Simulation summary

When Au on Si's site next to interstitial Cr in diamond cubic Si (Fd-3m) (charge +1, spin 1, about C3v symmetry, nucleus: Si with 4 Si at 2.36 Å, 6.1 Å from the atom with the most spin, mean of 6 alike) is calculated with DD-PBE0 on HSE06 geometries (remark: may be spin-contaminated), the net spin on the atom (in its Voronoi cell) is -0.022 electrons.
When In on C's site in C (Fd-3m) (charge 0, spin 1/2, about C3v symmetry, nucleus: C with 4 C at 1.52 to 1.55 Å, 2.27 Å from the atom with the most spin, mean of 3 alike) is calculated with r2SCAN on HSE06 geometries, the net spin on the atom (in its Voronoi cell) is 0.042 electrons.
We ran PBEsol on HSE06 geometries on a beryllium substitutional on silicon (BeSi) in 4H-SiC (P63mc) (4H polytype, charge 0, spin 1, on the hexagonal site of Si, about Cs symmetry, nucleus: Si with 4 C at 1.87 to 1.90 Å, 1.87 Å from the atom with the most spin, mean of 2 alike, the lower in isotropic coupling's size of 2 such) and found that its net spin on the atom (in its Voronoi cell) is 0.011 electrons.
We ran PBEsol on HSE06 geometries on a technetium substitutional on aluminum (TcAl) in wurtzite AlN (P63mc) (charge -1, spin 5/2, about C3v symmetry, nucleus: Tc with 4 N at 2.14 to 2.15 Å, part of the defect and with the most spin) and found that its net spin on the atom (in its Voronoi cell) is 3.482 electrons.
When a vanadium substitutional on hafnium in monoclinic HfO2 (charge +2, spin 1/2, about C1 symmetry, nucleus: Hf with 7 O at 2.02 to 2.21 Å, 2.19 Å from the atom with the most spin) is calculated with DFT-HSE06 (remark: a lower, rearranged state exists), the net spin on the atom (in its Voronoi cell) is -0.011 electrons, the net p spin on the atom (in its PAW sphere) is -0.001 electrons and the net d spin on the atom (in its PAW sphere) is -0.011 electrons.
When Se on O's site in monoclinic ZrO2 (P21/c) (charge +3, spin 1/2, on the O site with 3 Zr at a mean 2.09 Å, about C1 symmetry, nucleus: Se with 2 O at 1.90 to 2.04 Å and 4 Zr at 2.58 to 3.03 Å, part of the defect and with the most spin) is calculated with PBEsol on HSE06 geometries (remark: this charge is never the stable one), the net spin on the atom (in its Voronoi cell) is 0.428 electrons.
When Co on Ti's site in rutile TiO2 (P42/mnm) (charge -1, spin 2, about D2h symmetry, nucleus: Ti with 6 O at 1.90 to 1.99 Å, 2.93 Å from the atom with the most spin, mean of 2 alike) is calculated with DD-PBE0 on HSE06 geometries (remark: the ground state is unsure), the net spin on the atom (in its Voronoi cell) is -0.001 electrons.
We ran DD-PBE0 on HSE06 geometries on the hafnium-nitrogen pair (HfAl–NO) in α-Al2O3 (R-3c) (charge +1, spin 1/2, about C1 symmetry, nucleus: Al with 5 O at 1.81 to 2.04 Å and 1 N at 1.93 Å, 1.93 Å from the atom with the most spin) and found that its net spin on the atom (in its Voronoi cell) is 0.000 electrons.
When the boron-fluorine pair (B_Ge–F_i) in zinc-blende Si0.5Ge0.5 (an ordered alloy, charge -1, spin 1/2, about Cs symmetry, nucleus: F with 1 Si at 1.65 Å, part of the defect, 2.24 Å from the atom with the most spin) is calculated with r2SCAN on HSE06 geometries (remark: this charge is never the stable one; probably depends on the cell's size), the net spin on the atom (in its Voronoi cell) is 0.036 electrons.
We ran DD-PBE0 on HSE06 geometries on the nitrogen-vacancy pair (NO–VLa) in hexagonal La2O3 (charge -3, spin 1/2, on the O site with 6 La at a mean 2.73 Å, about C1 symmetry, nucleus: La with 6 O at 2.28 to 2.84 Å and 1 N at 2.73 Å, 2.73 Å from the atom with the most spin, mean of 2 alike) and found that its net spin on the atom (in its Voronoi cell) is -0.002 electrons.
When the tungsten-vacancy pair (WHf–VO) in ordered Hf0.5Zr0.5O2 (Pc) (polar orthorhombic phase, Hf and Zr in alternate (001) planes, charge -1, spin 1/2, on the O site with 1 Hf and 2 Zr at a mean 2.11 Å, about C1 symmetry, nucleus: W with 5 O at 2.02 to 2.28 Å and 1 Zr at 2.81 Å, part of the defect and with the most spin) is calculated with DFT-HSE06 (remark: this charge is never the stable one; the ground state is unsure), the net spin on the atom (in its Voronoi cell) is 0.838 electrons, the net s spin on the atom (in its PAW sphere) is 0.055 electrons, the net p spin on the atom (in its PAW sphere) is 0.001 electrons and the net d spin on the atom (in its PAW sphere) is 0.741 electrons.
We ran PBEsol on HSE06 geometries on Cd on Ga's site next to Mn on Ga's site in wurtzite GaN (P63mc) (charge 0, spin 3/2, about Cs symmetry, nucleus: Mn with 4 N at 1.79 to 1.94 Å, part of the defect and with the most spin) and found that its net spin on the atom (in its Voronoi cell) is 2.686 electrons.
We ran DFT-HSE06 on the carbon-potassium pair (C_O–K_i) in α-quartz SiO2 (P3221) (charge +1, spin 1, about C1 symmetry, nucleus: Si with 4 O at 1.61 to 1.62 Å, 4.32 Å from the atom with the most spin) and found that its net spin on the atom (in its Voronoi cell) is 0.003 electrons, its net s spin on the atom (in its PAW sphere) is 0.001 electrons, its net p spin on the atom (in its PAW sphere) is 0.001 electrons and its net d spin on the atom (in its PAW sphere) is 0.001 electrons.
We ran PBEsol on HSE06 geometries on the nitrogen-zinc pair (NO–ZnSn) in rutile SnO2 (charge +2, spin 1/2, about C1 symmetry, nucleus: Sn with 6 O at 2.03 to 2.30 Å, 3.34 Å from the atom with the most spin) and found that its net spin on the atom (in its Voronoi cell) is 0.004 electrons.
We ran r2SCAN on HSE06 geometries on Pt on Zn's site in wurtzite ZnO (P63mc) (charge -1, spin 1/2, about Cs symmetry, nucleus: Zn with 4 O at 1.98 to 1.99 Å, 2.85 Å from the atom with the most spin, mean of 2 alike) and found that its net spin on the atom (in its Voronoi cell) is 0.025 electrons.
When the hydrogen-hydrogen pair (H_i–H_i) in zircon-type ZrSiO4 (charge +1, spin 1/2, about C1 symmetry, nucleus: O with 1 Si at 1.61 Å and 2 Zr at 2.16 to 2.21 Å, 2.16 Å from the atom with the most spin) is calculated with r2SCAN on HSE06 geometries (remark: this charge is never the stable one), the net spin on the atom (in its Voronoi cell) is 0.034 electrons.